Computed values

With ωB97M-V/SMD//B3LYP-D4, we obtain for the second transition state in the aqueous cleavage of the Sn-O bond of Sn(OH)3-OSn(OH)2CH3 (a cluster model of a tin-oxo resist) by HCl (3 further explicit waters, etchant at 1 mol/L, its parts already together, a path on which the metal first binds the new group; at this point: Sn-O breaks) a WBI of the Sn–O bond to the leaving group of 0.06, an IAO charge on the central Sn atom of 1.83 e and an IAO atomic charge on the departing O atom of -0.89 e. Calculations on a Si dangling bond (backed by two Ge and one O) (charge 0; spin moment 1 μB; 0.4 Å into the Si0.75Ge0.25 from the Si0.75Ge0.25/SiO2 interface at the channel's lower face; nearest its centre are Si at 0.0 Å, O at 1.6 Å and Ge at 2.4 Å) in a stack of HfO₂/SiO₂ on (001) Si₀.₇₅Ge₀.₂₅ coherently strained to silicon with PBEsol on HSE06 geometries (remark: atoms' shifts narrowly missed their lab check; one small model of the interface; the alloy is an ordered stand-in) yield a defect-induced initial-state Si 2p core-level shift for one atom 0.0 Å from the defect center of 0.06 eV, a defect-induced initial-state O 1s core-level shift for one atom 1.6 Å from the defect center of 0.07 eV, an initial-state ΔBE(Ge 2p) due to the defect (avg. of 2 atoms, 2.4 Å from defect center) of 0.01 eV, a defect-induced initial-state Si 2p core-level shift for one atom 3.1 Å from the defect center of 0.01 eV, a defect-induced initial-state Si 2p core-level shift for one atom 3.7 Å from the defect center of 0.01 eV and an initial-state ΔBE(Si 2p) due to the defect (avg. of 2 atoms, 3.9 Å from defect center) of 0.00 eV. Calculations on a Si atom (in C2H6ClSi; bonded to 2 C and Cl, and to Si of the surface) of reacted SiMe2Cl2 (split into C2H6ClSi (on Ni and Si) and Cl (on Si)) on bare NiSi(010), in the setting Pnma, whose b is the shortest axis (coverage 0.89 per nm²) with PBEsol ΔSCF on r²SCAN+rVV10 geometries (remark: its lab check passed, but had no case like this; the thin slab distorts; the surface is metastable, as it has a lower form; other products may be lower) yield a Si 2p3/2 binding energy (referenced to the Fermi level, calibrated to one measured line) of 100.62 eV and a Si 2p3/2 relative binding energy (substrate line set to zero) of 0.86 eV. With r²SCAN, we obtain for an O atom (bonded to 2 In, 1 Ga and 1 Zn at 1.98 to 2.30 Å) in low-density amorphous structure of InGaZnO₄ at 5.53 grams per cubic centimetre (defect-free, melt-quenched sample 7) (remark: such values missed their lab check; a learned potential made the glass) an electric quadrupole coupling constant C_Q of the O-17 nucleus of 3.10 MHz and a quadrupolar asymmetry parameter ηQ of 0.62. Calculations on a (110)-stacked superlattice of perovskite-structured SrTiO₃ and CaZrO₃ (1 and 1 cation planes in turn, stress-free, space group Ccc2) with r²SCAN+rVV10 (remark: not checked against measurements) yield an average Ti bond length of 1.920 Å, a shortest Ti bond length of 1.792 Å, an effective coordination number of Ti of 4.9, a max. Ti displacement from ideal site of 0.25 Å and a max. O displacement from ideal site of 0.50 Å. Calculations on SiMe3(NHSiMe3) adsorbed on bare β-Mo2N(001) (intact molecule, surface coverage 0.69 nm^-2) with rev-vdW-DF2 (remark: the surface is metastable, as it has a lower form; at best metastable, as a reacted form is lower in r2SCAN+rVV10) yield a shortest N_ads–Mo_surf bond distance of 2.49 Å. Calculations on Ir2 cluster adsorbed on Si(110) with 1 ML H (H to top Si atom ratio of 1:1) (lowest-energy configuration found, surface reaction allowed) with r²SCAN+rVV10 (remark: it reacts with the surface, and a lower structure may well be missing) yield a r_min(Ir-Ir) within the cluster of 2.91 Å, a closest contact with a surface H atom of 1.56 Å, a sum of the Hirshfeld spin moments of the cluster atoms of 0.0 μB and a cluster–support adhesion energy, E_adh (gas-phase cluster fixed in the adsorbed geometry as reference, positive for binding) of 10.42 eV. Calculations on the gas-phase reaction Al(iPr-amd)I2 → Al(CH3CH(CH3)NC(CH3)NCHCH3)I2 + CH3 (iPr-amd: N,N'-diisopropylacetamidinate) with rev-vdW-DF2//PBE0-D3(BJ) (remark: not checked against measurements) yield a molar enthalpy of reaction at 298 K of 305.9 kJ mol⁻¹. Calculations on adsorbed MoO₂Cl₂ on bare Al(111) (intact molecule, surface coverage 0.91 nm^-2) with rev-vdW-DF2 (remark: partly dissociated, with a bond stretched by over 18%; at best metastable, as a reacted form is lower in r2SCAN+rVV10) yield a shortest Mo_ads–Al_surf bond distance of 2.50 Å. Calculations on cymene adsorbed on Ru(10-15) (cymene: p-cymene) with optB88-vdW//rev-vdW-DF2 (remark: the same calculation in rev-vdW-DF2 missed its lab check on binding energies) yield a harmonic Gibbs free energy of adsorption at 10 Pa and 200 °C of -1.29 eV, a harmonic Gibbs free energy of adsorption at 10 Pa and 300 °C of -0.97 eV and a harmonic Gibbs free energy of adsorption at 10 Pa and 400 °C of -0.66 eV. Calculations on a fully strained (unrelaxed in-plane) epitaxial Mo layer on Al(110) with r²SCAN+rVV10 (remark: this method missed its lab check on wetting) yield an incremental formation energy per atom of layer 1 vs. unstrained bulk metal (negative values indicate wetting) of 1.28 eV, a differential formation energy per atom of monolayer 2 (reference: unstrained bulk metal) of 0.19 eV, a differential formation energy per atom of monolayer 3 (reference: unstrained bulk metal) of 0.28 eV, a Δγ for the first monolayer, bulk-metal reference of 1.83 J/m2, an adsorption energy per atom of the first monolayer, free-atom reference (positive = exothermic) of 4.70 eV and an energy per atom to bury the first monolayer beneath the top substrate layer of -1.54 eV. Calculations on Sc/Ta co-substituted rutile TiO₂ (1 Sc and 1 Ta per 8 f.u., each replacing one Ti) (lowest-energy arrangement identified, unstressed, P1, a ≤ b in the ideal rutile setting, single-domain constant-strain response at 0 K) with PBEsol (remark: the same calculation in r2SCAN+rVV10 missed its lab check; functionals give different space groups; the cell is polar, so this may be a frozen ferroelectric's response; undoped rutile TiO2 comes out much too soft) yield a smallest principal static dielectric constant εs,min of 120, a second-largest principal static dielectric constant of 150 and a static relative permittivity εr (maximum principal value) of 299.